## germanium (Ge) [R3̄m], neutral F interstitial, under +2% of biaxial strain in the (111) plane, 32-atom cell
r²SCAN results
calculated gap between the highest occupied and lowest unoccupied levels: 0.000 eV

## Ga₅Al₂As₇ [Cm], neutral As vacancy (site 2 of 7), 42-atom cell
r²SCAN results
calculated gap between the highest occupied and lowest unoccupied levels: 0.000 eV

## In2PAs [P-4m2], Cd substituting for In, 25% Cd
PBEsol results
calculated gap between the highest occupied and lowest unoccupied levels: 0.000 eV

## SiGe [P3m1], neutral Si vacancy (site 3 of 6), 36-atom cell
SCAN results
calculated gap between the highest occupied and lowest unoccupied levels: 0.000 eV

## W₂Mo₂S₅Se₃ [P3m1], neutral Mo vacancy (site 2 of 2), 36-atom cell
LDA results
calculated gap between the highest occupied and lowest unoccupied levels: 0.000 eV

## AlGaNP [Pm]
PBE+D3 results
calculated gap between the highest occupied and lowest unoccupied levels: 0.000 eV

## rhombohedral Sb2Te3 [R-3m], Bi substituting for Te (3-fold site), 1 in 21
PBEsol+D3(BJ) results
calculated gap between the highest occupied and lowest unoccupied levels: 0.000 eV

## MoSTe [P3m1], neutral Mo vacancy (site 2 of 4), 36-atom cell
PBE+D3(BJ) results
calculated gap between the highest occupied and lowest unoccupied levels: 0.000 eV

## zinc-blende gallium antimonide [F4̄3m], Zn-on-Ga substitution, 1 in 16
PBE results
calculated gap between the highest occupied and lowest unoccupied levels: 0.000 eV

## Sn₃Si₅ [Pm], B-on-Si substitution (site 10 of 10), 5% B
revTPSS results
calculated gap between the highest occupied and lowest unoccupied levels: 0.000 eV

## In3GaSb4 [Cm]
r²SCAN results
calculated gap between the highest occupied and lowest unoccupied levels: 0.043 eV

## scandium oxysulfide (Sc₂O₂S) [P6₃/mmc], neutral O vacancy, 30-atom cell
B3LYP results
calculated gap between the highest occupied and lowest unoccupied levels: 1.826 eV

## BiSb3Te6 [Cm]
LDA results
calculated gap between the highest occupied and lowest unoccupied levels: 0.019 eV

## Zr₃Si₃N₈ [R3], neutral Si vacancy, 28-atom cell
r²SCAN0 results
calculated gap between the highest occupied and lowest unoccupied levels: 2.428 eV

## anti-La2O3-type Mg₃Sb₂, neutral Mg self-interstitial, under -1.5% of biaxial strain in the (0001) plane, 45-atom cell
LAK results
calculated gap between the highest occupied and lowest unoccupied levels: 0.000 eV

## InAl₂Sb₃ [P3m1], neutral In-on-Sb antisite defect (next to 3 Al and 1 In), 24-atom cell
PBEsol results
calculated gap between the highest occupied and lowest unoccupied levels: 0.000 eV

## Sn₃PbSe₄ [Pm3̄m], Al-on-Pb substitution, 1 in 4
HSE06 results
remark: doubtful
calculated gap between the highest occupied and lowest unoccupied levels: 0.029 eV
total spin moment m_s of the cell: 1 μ_B
largest local magnetic moment (spin contribution): 0.094 μ_B

## In₂AlAs₂Sb [P3m1], Mg-on-Al substitution, 1 in 4
LDA results
calculated gap between the highest occupied and lowest unoccupied levels: 0.000 eV

## MoSeTe [P3̄m1], neutral Se vacancy, under +1.2% of biaxial strain in the (0001) plane (on the ordered crystal's own axes), 24-atom cell
r²SCAN results
calculated gap between the highest occupied and lowest unoccupied levels: 0.000 eV

## Mo₄S₃Se₃Te₂ [Pm], neutral Te vacancy (site 1 of 2), 24-atom cell
LDA results
calculated gap between the highest occupied and lowest unoccupied levels: 0.131 eV

## WMoO₆ [P4mm]
LDA results
calculated gap between the highest occupied and lowest unoccupied levels: 0.092 eV

## WMoS₂Te₂ [P3m1], neutral W vacancy, 24-atom cell
LDA results
calculated gap between the highest occupied and lowest unoccupied levels: 0.000 eV

## In2Ga2AlAs5 [R3m], neutral Ga-on-In antisite (site 1 of 2), 40-atom cell
PBE results
calculated gap between the highest occupied and lowest unoccupied levels: 0.115 eV

## cubic scandium nitride, S-on-N substitution, 6.25% S
PBE results
calculated gap between the highest occupied and lowest unoccupied levels: 0.000 eV

## Ga2S2Te [I41md], Zn substituting for Ga, 25% Zn
PBEsol0 results
calculated gap between the highest occupied and lowest unoccupied levels: 0.000 eV
total spin moment m_s of the cell: 0.926 μ_B
largest local magnetic moment (spin contribution): 0.419 μ_B

## Ge₂Si [C2/m], Mn-on-Si substitution (next to 4 Ge), 25% Mn
r²SCAN results
calculated gap between the highest occupied and lowest unoccupied levels: 0.000 eV

## VSn₄S₅Se₅ [Cm]
r²SCAN results
calculated gap between the highest occupied and lowest unoccupied levels: 0.100 eV

## skutterudite cobalt triarsenide, neutral As-on-Co antisite defect, 32-atom cell
r²SCAN results
calculated gap between the highest occupied and lowest unoccupied levels: 0.000 eV

## Ga2NP [P3m1]
PBE results
calculated gap between the highest occupied and lowest unoccupied levels: 0.000 eV

## Na₁₄Mn₂O₉ [P3̄], neutral Na vacancy (site 1 of 3), 25-atom cell
HSE06 results
calculated gap between the highest occupied and lowest unoccupied levels: 1.872 eV
total spin moment m_s of the cell: 9 μ_B
largest local magnetic moment (spin contribution): 4.441 μ_B

## ReO3-type tungsten trioxide, neutral W vacancy, 32-atom cell
PBE results
calculated gap between the highest occupied and lowest unoccupied levels: 0.000 eV

## Ga₅AlAs₆ [P3m1], neutral Al-on-As antisite defect (site 2 of 6), 36-atom cell
PBE results
calculated gap between the highest occupied and lowest unoccupied levels: 0.000 eV